RPBE//rev-vdW-DF2 gives the reaction Mo(N(CH3)2)4(g) + 3 Zn(C2H5)2(g) → Mo(s) + 3 Zn(g) + HN(CH3)2(g) + 15/2 C2H4(g) + 3 HCN(g) + 7 H2(g) (remark: this method missed its lab check, putting depositions too far uphill) a ΔE_elec of reaction of 9.93 eV, a thermodynamic driving force as ΔG of reaction at 200 °C, each gas at 1 bar of -3.19 eV, a thermodynamic driving force as ΔG of reaction at 300 °C, each gas at 1 bar of -5.51 eV and a thermodynamic driving force as ΔG of reaction at 400 °C, each gas at 1 bar of -7.83 eV.

r2SCAN+rVV10//rev-vdW-DF2 predicts that the reaction Ru(PhEt)(chd)(g) + 28 H2O(g) → Ru(s) + 14 CO2(g) + 37 H2(g) (PhEt: ethylbenzene, chd: 1,3-cyclohexadiene) (remark: this method missed its lab check, putting depositions too far uphill) has a ΔE_elec of reaction of 15.88 eV, a thermodynamic driving force as ΔG of reaction at 200 °C, each gas at 1 bar of -1.97 eV, a thermodynamic driving force as ΔG of reaction at 300 °C, each gas at 1 bar of -4.32 eV and a thermodynamic driving force as ΔG of reaction at 400 °C, each gas at 1 bar of -6.78 eV.

RPBE//rev-vdW-DF2 gives the reaction Rh(CH2CHCH2)3(g) + 9 HCOOH(g) → Rh(s) + 18 CO(g) + 33/2 H2(g) (remark: this method missed its lab check, putting depositions too far uphill) a ΔE_elec of reaction of 18.21 eV, a thermodynamic driving force as ΔG of reaction at 200 °C, each gas at 1 bar of -1.94 eV, a thermodynamic driving force as ΔG of reaction at 300 °C, each gas at 1 bar of -5.28 eV and a thermodynamic driving force as ΔG of reaction at 400 °C, each gas at 1 bar of -8.64 eV.

rev-vdW-DF2 gives the reaction Ir(acac)3(g) + 9 NH3(g) → Ir(s) + 9 HCN(g) + 6 CO(g) + 39/2 H2(g) (acac: acetylacetonate) (remark: this method missed its lab check, putting depositions too far uphill) a ΔE_elec of reaction of 28.12 eV, a thermodynamic driving force as ΔG of reaction at 200 °C, each gas at 1 bar of 7.02 eV, a thermodynamic driving force as ΔG of reaction at 300 °C, each gas at 1 bar of 3.63 eV and a thermodynamic driving force as ΔG of reaction at 400 °C, each gas at 1 bar of 0.21 eV.